DFT results

According to PET-OMat-S+D3(BJ) (machine-learned potential), GeHf4SnN8 in Pm has a highest zone-centre vibration of the computed cell of 841.4 cm⁻¹.
At the PBE+D3(BJ) level, Sr2AlIn3S8 in Pm shows a mean electron mass of 0.31 m_e.
According to HSE, neutral Va_Ge (next to 6 S) in Ge4S7Se in R3m (24-atom host supercell) has a calculated gap between filled and empty levels of 0.000 eV.
According to r²SCAN, neutral Ga_Te in a sheet of Ga4TeSeS2 (32-atom host supercell) has a height between the outermost atoms of 5.814 Å, a mean outward shift of the defect site's first shell of neighbours of -0.293 Å and a largest shift of a host atom of 0.525 Å.
At the r²SCAN level, an IrSbTe(100) slab in Pca21 (12.8 Å thin film) shows an ionization energy of 4.93 eV.
At the PBE+D3(BJ) level, an isolated sheet of Hf3ZrSe8 in P2/m (thickness 1 layer) shows an electron affinity of 5.03 eV.
At the GGA-PBEsol level, NbAlMo in P3m1 shows a lattice constant a of 4.504 Å, a lattice constant c of 2.738 Å, a density of 7.452 g/cm³, a mean distance to the nearest neighbour of 2.712 Å and a shortest distance between two atoms of 2.699 Å.
According to GGA-PBE, a thin film exposing the (11-20) face of AuAg (film thickness ~7 Å) (remark: doubtful) has a density of states within about 0.2 eV of the Fermi level of 0.342 states/eV per atom.
At the rev-vdW-DF2 level, an isolated sheet of brucite-type H2FeO2 (thickness 1 layer) shows a cleavage energy of 0.53 J/m2.
According to GGA-PBE, a NaCaLaI6(11-20) slab in P312 (11.9 Å thin film) has a surface energy of 0.15 J/m2.
At the optB88-vdW level, C in R-3m shows a calculated band gap of 0.00 eV. When C (phase not stated) is measured, the band gap is 5.47 eV (indirect).
At the GGA-PBE level, a Ga2AlSb3(11-20) slab in P3m1 (6.6 Å thin film) shows a surface energy of 0.50 J/m2.